DFT results

formula  case  functional  remark  result
layer of C adatoms on the Si-terminated (10$\bar{1}$2) surface of TaSi$_{2}$  in-plane cell area 1.53 nm²  optB88-vdW//rev-vdW-DF2  not checked against measurements; the surface itself rearranges  mean reaction energy per adsorbate for forming the adlayer from CH$_{4}$(g) and H$_{2}$(g), at 0.7 nm⁻² 1.81 eV; mean reaction energy per adsorbate for forming the adlayer from CH$_{4}$(g) and H$_{2}$(g), at 2.0 nm⁻² 1.77 eV; mean reaction energy per adsorbate for forming the adlayer from CH$_{4}$(g) and H$_{2}$(g), at 3.9 nm⁻² 1.80 eV; mean reaction energy per adsorbate for forming the adlayer from CH$_{4}$(g) and H$_{2}$(g), at 5.9 nm⁻² 1.87 eV; mean reaction energy per adsorbate for forming the adlayer from CH$_{4}$(g) and H$_{2}$(g), at 10.5 nm⁻² 2.05 eV
overlayer of Ta atoms on ε-TaN(10$\bar{1}$1) (N termination)  in-plane cell area 1.12 nm²  rev-vdW-DF2  not checked against measurements  average formation energy per adsorbed species at 0.9 per square nanometre, referred to solid tantalum 1.59 eV; average formation energy per adsorbed species at 14.3 per square nanometre, referred to solid tantalum 0.45 eV
Si-terminated NbSi$_{2}$(10$\bar{1}$2) with an adlayer of NH  in-plane cell area 1.53 nm²  rev-vdW-DF2  not checked against measurements  mean reaction energy per adsorbate for forming the adlayer from NH$_{3}$(g) and H$_{2}$(g), at 0.7 nm⁻² -1.03 eV
OH-covered Ni/Si-terminated NiSi(010) (b < a < c setting)  in-plane cell area 1.16 nm²  optB88-vdW//rev-vdW-DF2  not checked against measurements  mean reaction energy per adsorbate for forming the adlayer from H$_{2}$O(g) and H$_{2}$(g), at 0.9 nm⁻² -1.26 eV; mean reaction energy per adsorbate for forming the adlayer from H$_{2}$O(g) and H$_{2}$(g), at 6.9 nm⁻² -1.44 eV
CH overlayer on Mo(110)  in-plane cell area 1.12 nm²  RPBE//rev-vdW-DF2  at best metastable in rev-vdW-DF2; lies above a mixture of thinner and denser layers in rev-vdW-DF2  mean reaction energy per adsorbate for forming the adlayer from CH$_{4}$(g) and H$_{2}$(g), at 12.5 nm⁻² 1.42 eV
HCOO overlayer on Ru(10$\bar{1}$1)  in-plane cell area 0.93 nm²  optB88-vdW//rev-vdW-DF2  -  ΔE$_{f}$ per adsorbate at θ = 7.6 nm⁻² (ref. H$_{2}$O(g), CH$_{4}$(g), H$_{2}$(g)) 0.49 eV; ΔE$_{f}$ per adsorbate at θ = 8.6 nm⁻² (ref. H$_{2}$O(g), CH$_{4}$(g), H$_{2}$(g)) 0.83 eV; ΔE$_{f}$ per adsorbate at θ = 10.8 nm⁻² (ref. H$_{2}$O(g), CH$_{4}$(g), H$_{2}$(g)) 1.41 eV
Cl-covered HfN(100) surface with Hf/N termination (atomic Cl adlayer)  in-plane cell area 1.03 nm²  optB88-vdW//rev-vdW-DF2  not checked against measurements; the surface itself rearranges; at best metastable in rev-vdW-DF2; a forced packing, past saturation; the program warned about an electronic state  average formation energy per adsorbate with respect to Cl$_{2}$ gas, 12.7 adsorbates/nm² -2.12 eV
an adlayer of atomic Br on Si-terminated tetragonal MoSi2(112)  1.24 nm² cell  r2SCAN+rVV10//rev-vdW-DF2  not checked against measurements  average formation energy per adsorbate with respect to Br$_{2}$ gas, 0.8 adsorbates/nm² -2.20 eV; average formation energy per adsorbate with respect to Br$_{2}$ gas, 3.2 adsorbates/nm² -2.07 eV; average formation energy per adsorbate with respect to Br$_{2}$ gas, 4.8 adsorbates/nm² -2.00 eV
CN-covered Si-terminated PtSi(011) (cell axes b < a < c)  in-plane cell area 1.58 nm²  RPBE//rev-vdW-DF2  not checked against measurements; the surface itself rearranges  ΔE$_{f}$ per adsorbate at θ = 5.7 nm⁻² (ref. CH$_{4}$(g), NH$_{3}$(g), H$_{2}$(g)) 2.83 eV; ΔE$_{f}$ per adsorbate at θ = 6.3 nm⁻² (ref. CH$_{4}$(g), NH$_{3}$(g), H$_{2}$(g)) 2.95 eV
an adlayer of CH3O on Si-terminated C49-TiSi2(021) (axes a < c < b)  1.36 nm² cell  rev-vdW-DF2  not checked against measurements  ΔE$_{f}$ per adsorbate at θ = 0.7 nm⁻² (ref. CH$_{4}$(g), H$_{2}$O(g), H$_{2}$(g)) -0.38 eV; ΔE$_{f}$ per adsorbate at θ = 3.7 nm⁻² (ref. CH$_{4}$(g), H$_{2}$O(g), H$_{2}$(g)) -0.21 eV; ΔE$_{f}$ per adsorbate at θ = 5.2 nm⁻² (ref. CH$_{4}$(g), H$_{2}$O(g), H$_{2}$(g)) -0.11 eV; ΔE$_{f}$ per adsorbate at θ = 7.4 nm⁻² (ref. CH$_{4}$(g), H$_{2}$O(g), H$_{2}$(g)) 0.00 eV
H adatoms on the mixed Ru–Si-terminated (110) surface of CsCl-type RuSi  in-plane cell area 0.97 nm²  r2SCAN+rVV10//rev-vdW-DF2  not checked against measurements  average formation energy per adsorbate with respect to H$_{2}$ gas, 1.0 adsorbates/nm² -0.28 eV; average formation energy per adsorbate with respect to H$_{2}$ gas, 4.1 adsorbates/nm² -0.35 eV; average formation energy per adsorbate with respect to H$_{2}$ gas, 6.2 adsorbates/nm² -0.26 eV; average formation energy per adsorbate with respect to H$_{2}$ gas, 8.2 adsorbates/nm² -0.24 eV; average formation energy per adsorbate with respect to H$_{2}$ gas, 10.3 adsorbates/nm² -0.24 eV; average formation energy per adsorbate with respect to H$_{2}$ gas, 12.3 adsorbates/nm² -0.24 eV
overlayer of F atoms on β-Mo$_{2}$N(001) (mixed Mo/N termination)  in-plane cell area 1.08 nm²  rev-vdW-DF2  not checked against measurements  average formation energy per adsorbate with respect to F$_{2}$ gas, 0.9 adsorbates/nm² -4.15 eV; average formation energy per adsorbate with respect to F$_{2}$ gas, 3.7 adsorbates/nm² -4.13 eV; average formation energy per adsorbate with respect to F$_{2}$ gas, 5.6 adsorbates/nm² -4.11 eV; average formation energy per adsorbate with respect to F$_{2}$ gas, 9.3 adsorbates/nm² -3.92 eV; average formation energy per adsorbate with respect to F$_{2}$ gas, 11.1 adsorbates/nm² -3.89 eV; average formation energy per adsorbate with respect to F$_{2}$ gas, 13.0 adsorbates/nm² -3.66 eV
an adlayer of N(CH3)2 on Si-terminated CoSi2(111)  1.12 nm² cell  RPBE//rev-vdW-DF2  not checked against measurements; the surface itself rearranges; at best metastable in rev-vdW-DF2; a forced packing, past saturation  ΔE$_{f}$ per adsorbate at θ = 7.2 nm⁻² (ref. CH$_{4}$(g), NH$_{3}$(g), H$_{2}$(g)) 4.06 eV
Al-terminated Al$_{3}$Ta(110) with an adlayer of Al(CH$_{3}$)  in-plane cell area 1.4 nm²  r2SCAN+rVV10//rev-vdW-DF2  not checked against measurements; lies above a mixture of thinner and denser layers in rev-vdW-DF2  mean energy of formation per adsorbate from Al(s), CH$_{4}$(g) and H$_{2}$(g) at 2.9 per nm² 0.36 eV; mean energy of formation per adsorbate from Al(s), CH$_{4}$(g) and H$_{2}$(g) at 4.3 per nm² 0.26 eV
CN overlayer on Rh(211)  in-plane cell area 1.07 nm²  RPBE//rev-vdW-DF2  -  ΔE$_{f}$ per adsorbate at θ = 9.4 nm⁻² (ref. CH$_{4}$(g), NH$_{3}$(g), H$_{2}$(g)) 2.95 eV; ΔE$_{f}$ per adsorbate at θ = 10.3 nm⁻² (ref. CH$_{4}$(g), NH$_{3}$(g), H$_{2}$(g)) 3.05 eV; ΔE$_{f}$ per adsorbate at θ = 11.2 nm⁻² (ref. CH$_{4}$(g), NH$_{3}$(g), H$_{2}$(g)) 3.24 eV
an adlayer of atomic N on Si-terminated TiSi(210) (axes b < c < a)  0.97 nm² cell  rev-vdW-DF2  not checked against measurements; the surface itself rearranges  average formation energy per adsorbate with respect to N$_{2}$ gas, 10.3 adsorbates/nm² -1.02 eV